Simulation summary

* ordered In0.5Ga0.5S0.25Se0.75 [P3m1, #156]: PBE+D3(BJ) hole conductivity effective mass (directional harmonic mean) 0.178 m_0, VRH shear modulus G 16.29 GPa, E_VRH 41.09 GPa, second-order elastic constant C11 75.45 GPa, second-order elastic constant C12 22.06 GPa
* Mo3 Ru5 [Pmm2, #25]: DFT (PBE) electronic density of states near the Fermi level (within about 0.2 eV) 1.062 states/eV per atom
* Cr1 Cu1 K1 N2 [P-4m2, #115]: DFT (PBE) cell volume per atom 16 Å³/atom
* Al2 O7 Sr1 V2 [P1, #1]: PBE+U cell volume per atom 14 Å³/atom
* Al2 O6 Sr1 Zr1 [P4/mmm, #123]: DFT (PBEsol) hole conductivity effective mass (directional harmonic mean) 1.616 m_0
* ordered Ga0.5Al0.5N [P3m1, #156], -0.8% (0001) biaxial strain: DFT (r2SCAN) hole conductivity effective mass (directional harmonic mean) 0.684 m_0, E(ε) − E(0) 2.206 meV per atom, average in-plane normal stress (+ tensile, − compressive) -3.856 GPa
* Hf2Zr3O10 [R-3m], at 4 GPa: PET-MAD-S 1.6+D3(BJ) (machine-learned potential) cell volume per atom 11 Å³/atom
* Ag1 Al1 Cu1 Pt1 [Pmmm, #47], ε_[010] = -0.5%, uniaxial: DFT (PBEsol) electronic density of states near the Fermi level (within about 0.2 eV) 0.380 states/eV per atom, average Fermi velocity 6.979 10⁵ m/s, E(ε) − E(0) 0.106 meV per atom, applied uniaxial stress (σ > 0 for tension) -0.277 GPa
* SbFeO3 [R3c]: PET-OMat-S (machine-learned potential) (remark: not the ground state) cell volume per atom 14 Å³/atom
* Ag3 Sb1 Te4 [Pm-3m, #221]: PET-OMat-S (machine-learned potential) VRH shear modulus G 14.96 GPa, E_VRH 41.19 GPa, second-order elastic constant C11 104.8 GPa, second-order elastic constant C12 31.15 GPa, second-order elastic constant C44 7.33 GPa
* zinc-blende aluminum phosphide: GFN1-xTB (tight binding) cell volume per atom 21 Å³/atom
* ScInSi2O7 [C2/c]: DFT (PBEsol) cell volume per atom 12 Å³/atom
* Re2 Ta1 [I4/mmm, #139]: rSCAN electronic density of states near the Fermi level (within about 0.2 eV) 0.610 states/eV per atom, average Fermi velocity 6.696 10⁵ m/s
* tungsten trioxide (WO3) [Pm-3m, #221], +2.4% biaxial strain in (001), no Poisson relaxation: DFT (PBEsol) E(ε) − E(0) 30.72 meV per atom, average in-plane normal stress (+ tensile, − compressive) 14.34 GPa
* ordered HfW0.5Mo0.5N2 [P4mm, #99]: PET-OMat-S (machine-learned potential) (remark: without LO-TO splitting) highest optical phonon frequency at Γ 590 cm-1
* AsRuO3 [R3m], +0.8% biaxial strain in the (0001) plane: PET-MAD-S 1.6 (machine-learned potential) cell volume per atom 13 Å³/atom